C10H18Br2N4Te2Sn (space group P-1) by GAM (remark: doubtful) → electron effective mass 1.81 mₑ
Pb2Te3 (space group C2/c) by mTASK (remark: doubtful) → electron effective mass 0.47 mₑ
C18H24N2O4 (space group P-1), under 1 GPa by rVV10 (remark: doubtful: the cell isn't fully relaxed) → electron effective mass 1.05 mₑ
post-perovskite CaO3Pt, +2.25% shear deformation between [100] and [010] by GLLB-SC → electron effective mass 1.29 mₑ
Na2MnS2 (space group Ibam) by DFT-LDA (remark: not the ground state; doubtful) → electron effective mass 1.67 mₑ
O3PbS (space group P2_1/m) by GGA-PBEsol → electron effective mass 0.69 mₑ
Ca5MgSTe5 (space group Cm), biaxially strained by +0.75% in the (100) plane by HSE06 hybrid DFT (remark: doubtful) → electron effective mass 0.36 mₑ
hexagonal BN, uniaxial ε_[1-100] = -3.6%, ε_⊥ = 0 by DFT-LDA → electron effective mass 0.51 mₑ
KLiNb2Se6 (space group R3) by AK13 (remark: doubtful) → electron effective mass 2.31 mₑ
C14H8S2 (space group P2_1/c) by r2SCAN+D4 → electron effective mass 1.97 mₑ
F3H3Mo (space group R3m), under 8 GPa by rev-vdW-DF2 → electron effective mass 2.52 mₑ
Sr2SnO4 (space group P21/c), -0.8% uniaxial strain along [010] by GGA-PBEsol → electron effective mass 0.38 mₑ
C2F3N (space group Cmc21), at 3 GPa by DFT-LDA → electron effective mass 2.00 mₑ
InS3SbSe (space group P1) by GGA-PBEsol (remark: doubtful: it relaxed to a cell whose proportions differ from the given one's by over 8%) → electron effective mass 0.25 mₑ
C6H4S4 (space group P-1), at 1.5 GPa by HSE06+D3(BJ) (remark: doubtful) → electron effective mass 2.18 mₑ
CuK5P2 (space group R-3m) by sX-LDA → electron effective mass 0.21 mₑ
CdLi2SiTe4 (space group P1) by r2SCAN meta-GGA → electron effective mass 0.95 mₑ
Ga4Se3Te (space group P6_3mc) by rev-vdW-DF2 → electron effective mass 0.07 mₑ
brookite TiO2 (space group Pbca), +1.8% shear strain between [001] and [100] by GFN1-xTB (tight binding) (remark: doubtful) → electron effective mass 2.82 mₑ; vs observed: unstrained TiO2 (anatase, I41/amd): electron mass 1 m_e (smallest effective mass, slightly oxygen-deficient)
In6Al3GaP10 (space group Pm), -4.5% biaxial strain in the (100) plane by GGA-PBEsol → electron effective mass 0.38 mₑ
rhombohedral GaLaO3, +1.8% shear deformation between [0001] and [1-100] by GGA-PBEsol → electron effective mass 0.48 mₑ
CN4Si2 (space group Aea2), uniaxially strained by +0.5% along [010] by GFN1-xTB (tight binding) → electron effective mass 1.59 mₑ
GeHfN2O (space group Cc) by TASK → electron effective mass 2.07 mₑ
C18H15NO2 (space group P2_1), under 1.5 GPa by r2SCAN+D4 → electron effective mass 2.10 mₑ